DFT results

When the (021) surface of MoAl4 (Cm) (slab: large) is calculated with r2SCAN meta-GGA, the r²SCAN ΔE_ads(O) is -2.281 eV. We ran r2SCAN meta-GGA on the Co3Fe (111) surface (Pm-3m) and found that its r²SCAN ΔE_ads(O) is -0.74 eV, its r²SCAN ΔE_ads(N) is -0.66 eV and its r²SCAN adsorption energy difference ΔE_N* − ΔE_O* is 0.074 eV. When the PtScSi (210) surface (Pnma) (slab: large) is calculated with r2SCAN meta-GGA, the r²SCAN ΔE_ads(O) is -2.53 eV. We ran r2SCAN meta-GGA on the Ir2Tb2Ge (11-1) surface (C2/c) and found that its r²SCAN ΔE_ads(O) is -2.49 eV, its r²SCAN ΔE_ads(C) is 2.00 eV and its r²SCAN adsorption energy difference ΔE_C* − ΔE_O* is 4.483 eV. When the FeSiB (151) surface (Cmcm) (slab: large) is calculated with r2SCAN meta-GGA, the r²SCAN ΔE_ads(O) is -1.383 eV. We ran r2SCAN meta-GGA on the GaZnNb4C2 (0001) surface (P-6m2) and found that its r²SCAN ΔE_ads(O) is -2.695 eV. We ran r2SCAN meta-GGA on the BeFe2V (100) surface (Fm-3m) and found that its r²SCAN ΔE_ads(O) is -2.07 eV. We ran r2SCAN meta-GGA on the Co4MnNb (110) surface (F-43m) (slab: large) and found that its r²SCAN ΔE_ads(O) is -1.746 eV. We ran r2SCAN meta-GGA on the CoFe4SiB2 (102) surface (I4/mcm) (slab: large) and found that its r²SCAN ΔE_ads(O) is -0.866 eV. When the Ti3SiN2 (10-10) surface (P6_3/mmc) is calculated with r2SCAN meta-GGA, the r²SCAN ΔE_ads(O) is -1.738 eV. We ran r2SCAN meta-GGA on the Zr4YN5 (010) surface (Immm) (slab: large) and found that its r²SCAN ΔE_ads(O) is -1.299 eV. When the NiNb4Si (211) surface (P4/mcc) is calculated with r2SCAN meta-GGA, the r²SCAN ΔE_ads(O) is -2.778 eV. When the Co8Fe (301) surface (I4/mmm) is calculated with r2SCAN meta-GGA, the r²SCAN ΔE_ads(O) is -0.564 eV. We ran r2SCAN meta-GGA on the GaFe3Si2 (10-10) surface (P6/mmm) and found that its r²SCAN ΔE_ads(O) is -0.70 eV. When the Al2Fe5Si (100) surface (I4/mmm) is calculated with r2SCAN meta-GGA, the r²SCAN ΔE_ads(O) is -1.20 eV, the r²SCAN ΔE_ads(C) is 1.99 eV and the r²SCAN adsorption energy difference ΔE_C* − ΔE_O* is 3.191 eV. We ran r2SCAN meta-GGA on the AlAgPd2 (001) surface (P4/mmm) and found that its r²SCAN ΔE_ads(O) is 1.47 eV, its ΔE_OH* (r2SCAN) is 0.27 eV and its r2SCAN adsorption energy of O relative to that of OH is 1.20 eV.